[PBE] C15 YIr2, (001) in-plane biaxial strain of +1%: DOS near E_F (about ±0.2 eV) = 0.608 states/eV per atom
[rSCAN] NbWMo2S5Se3, sheet, +2% biaxial strain in its plane: DOS near E_F (about ±0.2 eV) = 0.262 states/eV per atom
[PBE+D3(BJ)] LiZn2 (P6/mmm, #191): DOS near E_F (about ±0.2 eV) = 0.256 states/eV per atom, avg. Fermi velocity v_F = 10.07 10⁵ m/s
[LDA] Pt4Pd (C2/m, #12), (001) in-plane biaxial strain of +1%: DOS near E_F (about ±0.2 eV) = 1.818 states/eV per atom
[rSCAN] Fe2Co2Ni (I4mm, #107): DOS near E_F (about ±0.2 eV) = 0.695 states/eV per atom, spin polarisation of the electronic states near the Fermi level = -63.95 %, maximum local spin moment = 2.681 Bohr magnetons
[PBEsol] Mn2ZnAl (P4/mmm), +0.8% uniaxial strain along [001]: DOS near E_F (about ±0.2 eV) = 0.685 states/eV per atom, avg. Fermi velocity v_F = 3.743 10⁵ m/s, spin polarisation of the electronic states near the Fermi level = -45.84 %, maximum local spin moment = 2.463 Bohr magnetons, strain energy = 0.143 meV/atom, σ_uniaxial (tensile > 0) = 0.847 GPa
[LDA] Li2InSn (Fm-3m, #225), P = 4 GPa: DOS near E_F (about ±0.2 eV) = 0.260 states/eV per atom
[PBE+SOC] β-PdZn (P4/mmm, #123), +1.6% [001] uniaxial strain, lateral dimensions fixed: DOS near E_F (about ±0.2 eV) = 0.213 states/eV per atom, avg. Fermi velocity v_F = 11.47 10⁵ m/s
[r²SCAN] CrNi3 (R-3m, #166), (0001) in-plane biaxial strain of -3.6%: DOS near E_F (about ±0.2 eV) = 1.175 states/eV per atom, avg. Fermi velocity v_F = 3.184 10⁵ m/s, spin polarisation of the electronic states near the Fermi level = -41.15 %, maximum local spin moment = 0.539 Bohr magnetons
[rSCAN] Sc2ZrAs2S2 (Pmmm, #47), +3% biaxial strain parallel to (010), zero out-of-plane strain: DOS near E_F (about ±0.2 eV) = 0.387 states/eV per atom
[LDA] SiC (P-6m2, #187): DOS near E_F (about ±0.2 eV) = 0.286 states/eV per atom, avg. Fermi velocity v_F = 10.79 10⁵ m/s, structural energy difference relative to the Imm2 form = 615.6 meV/atom
[LDA] Si2GeSn (P3m1, #156), under uniaxial strain of +1.5% in the [11-20] direction (remark: doubtful: the k-mesh, or the interpolation on it, may be too coarse): DOS near E_F (about ±0.2 eV) = 0.074 states/eV per atom
[PBEsol] Hf2N (P42/mnm, #136), (110) in-plane biaxial strain of -2.4%: DOS near E_F (about ±0.2 eV) = 0.408 states/eV per atom, strain energy = 26.49 meV/atom, average in-plane stress (tensile positive) = -12.28 GPa
[AM05] PbCuHfO4 (I4mm, #107), keeping the BaCuHfO4 lattice: DOS near E_F (about ±0.2 eV) = 0.122 states/eV per atom
[PBE] Sc2MnBiO6 (R3, #146): DOS near E_F (about ±0.2 eV) = 0.402 states/eV per atom, spin polarisation of the electronic states near the Fermi level = 100 %, maximum local spin moment = 3.358 Bohr magnetons
[r²SCAN] ZnInGe (F-43m, #216), keeping the LiInGe lattice: DOS near E_F (about ±0.2 eV) = 0.457 states/eV per atom, avg. Fermi velocity v_F = 9.873 10⁵ m/s
[r²SCAN] Zr4C3N (Pm-3m, #221), keeping the Ti4C3N lattice (remark: doubtful): DOS near E_F (about ±0.2 eV) = 0.169 states/eV per atom
[LDA (VWN)] Fe2PtPd (Cmmm): DOS near E_F (about ±0.2 eV) = 0.678 states/eV per atom, avg. Fermi velocity v_F = 4.182 10⁵ m/s, spin polarisation of the electronic states near the Fermi level = -42.67 %, maximum local spin moment = 2.839 Bohr magnetons
[r²SCAN] MoAl2 (I4/mmm): DOS near E_F (about ±0.2 eV) = 0.860 states/eV per atom, avg. Fermi velocity v_F = 3.231 10⁵ m/s
[PBE] C11b MoGe2, (001) in-plane biaxial strain of +0.5%: DOS near E_F (about ±0.2 eV) = 0.265 states/eV per atom, avg. Fermi velocity v_F = 3.896 10⁵ m/s, strain energy = 0.848 meV/atom, average in-plane stress (tensile positive) = 1.743 GPa
[PBE] Pd2CoNiO4 (C2/m, #12): DOS near E_F (about ±0.2 eV) = 0.450 states/eV per atom, spin polarisation of the electronic states near the Fermi level = 41.26 %, maximum local spin moment = 0.707 Bohr magnetons
[PBEsol] α-Fe, (001) in-plane biaxial strain of +3%: DOS near E_F (about ±0.2 eV) = 1.011 states/eV per atom, avg. Fermi velocity v_F = 3.731 10⁵ m/s, spin polarisation of the electronic states near the Fermi level = 41.79 %, maximum local spin moment = 2.260 Bohr magnetons [experiment: unstrained Fe (Im-3m): ordered moment 2.18 μB (for Fe, net of 3d and 4s parts, neutron diffraction)]
[PBEsol] IrCoGeSi (P21, #4), +2% [001] uniaxial strain, lateral dimensions fixed (remark: doubtful: the average over energy may be far from the value at the Fermi level itself, and can even change the other way): DOS near E_F (about ±0.2 eV) = 0.341 states/eV per atom
[optB88-vdW] CrSi2-type TaGe2: DOS near E_F (about ±0.2 eV) = 0.373 states/eV per atom